First-principles data

CoPuC2(0 1 0) slab [Amm2], d_slab = 4.5 Å by PBEsol → work function 3.91 eV
AlFe3, slab cut parallel to the (10-10) plane, film thickness ca. 9 Å, Miller–Bravais indices {10-10} in the underlying hexagonal lattice by HSE06 (remark: doubtful) → work function 4.42 eV
Ni6CoFe3(0 1 0) slab [P21/m], d_slab = 8.0 Å by r2SCAN+rVV10 → work function 5.01 eV
Al5CuRu4(1 1 0) slab [P4/m], d_slab = 9.3 Å by PBEsol → work function 4.40 eV
AlGa3Ba, slab cut parallel to the (100) plane, t ≈ 11 Å, outermost Al atoms replaced with In by PBEsol → work function 3.62 eV
Sc3IrRh2Sn3 [P-62m], (10-10) surface, 19.2 Å film by LDA → work function 3.87 eV
CN [Pnnm], (010) surface, 10.6 Å film by r2SCAN+D3(BJ) (remark: doubtful) → work function 4.34 eV
kotulskite (PdTe) [P63/mmc], (10-10) surface, 10.8 Å film by r2SCAN+rVV10 → work function 4.94 eV
Al2GaPdLa, slab cut parallel to the (100) plane, approximately 9 Å in thickness, {100}-oriented with respect to the parent tetragonal axes by BEEF-vdW → work function 4.05 eV
RhTa2Zr2(1 0 1) slab [I4/mmm], d_slab = 9.7 Å by PBEsol → work function 3.25 eV
SrCaSi4 [P-3m1], (11-20) surface, 7.8 Å film by PBEsol → work function 3.65 eV
Sn2ZnNiPt2La3(0 1 0) slab [Amm2], d_slab = 6.5 Å by HSE06 → work function 2.35 eV
In3Zr5(1 1 0) slab [Fmmm], d_slab = 5.1 Å by r2SCAN+rVV10 → work function 4.22 eV
CuRh8(1 1 0) slab [I4/mmm], d_slab = 16.9 Å by BEEF-vdW → work function 5.33 eV
AlCo3Mn2(0 1 0) slab [Cmmm], d_slab = 5.9 Å by r2SCAN (remark: doubtful) → work function 4.66 eV
V2Ta3C5, slab cut parallel to the (100) plane, ~9 Å slab cut parallel to the {211} planes of the cubic parent structure by HSE06 → work function 4.10 eV